Within PBE0@PBE, ordered ZnS0.5Te0.5 (space group P3m1) is found to have a calculated maximum bandgap in the neighbourhood of the Fermi energy of 1.983 eV and a calculated ε(lowest unoccupied) − ε(highest occupied) of 1.983 eV. When ZnS0.5Te0.5 (alloy) is measured, the band gap is 2.36 eV.
Within PBE0, S incorporated on the F sublattice (SF) in rutile NiF2 (space group P42/mnm) (biaxial ε∥ = -0.8% on (001), doping level 1/16) is found to have a calculated maximum bandgap in the neighbourhood of the Fermi energy of 2.743 eV, a calculated ε(lowest unoccupied) − ε(highest occupied) of 2.743 eV, a net spin magnetization integrated over the cell of 1 μ_B and a largest atomic spin magnetic moment of 1.752 μ_B. In the lab, undoped NiF2 (P42/mnm) shows a band gap of 9.0 eV.
Pb incorporated on the Al sublattice (PbAl) (site 2 of 4) in Al2InN3 (space group P3m1) (25% Pb substitution) was studied in DFT-HSE06 (remark: doubtful: the run may have ended in a false, metastable or unconverged electronic or spin state), where its calculated maximum bandgap in the neighbourhood of the Fermi energy equals 0.334 eV, its calculated ε(lowest unoccupied) − ε(highest occupied) equals 0.000 eV, its net spin magnetization integrated over the cell equals 0.040 μ_B and its largest atomic spin magnetic moment equals 0.022 μ_B.
Within DFT-PBEsol, Sb incorporated on the Te sublattice (SbTe) in rhombohedral GeTe (sublattice concentration 1/16) (remark: doubtful) is found to have a calculated maximum bandgap in the neighbourhood of the Fermi energy of 0.254 eV. Measurements on undoped GeTe (R3m) find an optical gap of 0.5 eV.
Within WC, W incorporated on the Mo sublattice (WMo) in Mo2K3O7I (space group P63/mmc) (sublattice concentration 1/4) is found to have a calculated maximum bandgap in the neighbourhood of the Fermi energy of 2.852 eV and a calculated ε(lowest unoccupied) − ε(highest occupied) of 2.852 eV.
AlGaNP (space group P3m1) (ε_biaxial = +0.8%, strain plane (0001)) was studied in DFT-HSE06 (remark: doubtful: the run may have ended in a false, metastable or unconverged electronic or spin state), where its calculated maximum bandgap in the neighbourhood of the Fermi energy equals 0.240 eV and its calculated ε(lowest unoccupied) − ε(highest occupied) equals 0.240 eV.
A neutral I vacancy in Ca2NI (space group R-3m) (28-atom cell) was studied in DFT (LDA), where its calculated maximum bandgap in the neighbourhood of the Fermi energy equals 1.937 eV and its calculated ε(lowest unoccupied) − ε(highest occupied) equals 0.000 eV.
Si substituting for In (site 1 of 2) in InGaP2 (space group P3m1) (1 in 8) was studied in DFT-PBE, where its calculated maximum bandgap in the neighbourhood of the Fermi energy equals 0.704 eV and its calculated ε(lowest unoccupied) − ε(highest occupied) equals 0.000 eV. When undoped Ga0.5In0.5P (alloy, F-43m) is measured, the band gap is 1.9 eV (298 K, direct, random alloy (disordered Ga/In)).
Neutral antisite Se on the S sublattice (SeS) (site 3 of 4) in a sheet of Sn3S4Se2 (27 atoms per supercell) was studied in HSE06@PBE, where its calculated maximum bandgap in the neighbourhood of the Fermi energy equals 1.812 eV and its calculated ε(lowest unoccupied) − ε(highest occupied) equals 1.812 eV.
Within HSE06@PBE, a neutral vacancy on the O sublattice (VO) (site 6 of 6) in ordered Hf0.25Zr0.75O2 (space group Pmm2) (24 atoms per supercell) is found to have a calculated maximum bandgap in the neighbourhood of the Fermi energy of 3.471 eV and a calculated ε(lowest unoccupied) − ε(highest occupied) of 1.966 eV.
Li2Se (space group Immm) (under +0.5% of biaxial strain in the (110) plane) was studied in HSE06@PBE, where its calculated maximum bandgap in the neighbourhood of the Fermi energy equals 3.773 eV and its calculated ε(lowest unoccupied) − ε(highest occupied) equals 3.773 eV.
Within DFT-PBEsol, Ge incorporated on the Si sublattice (GeSi) in sinoite (Si2N2O) (sublattice concentration 1/12) is found to have a calculated maximum bandgap in the neighbourhood of the Fermi energy of 4.552 eV and a calculated ε(lowest unoccupied) − ε(highest occupied) of 4.552 eV.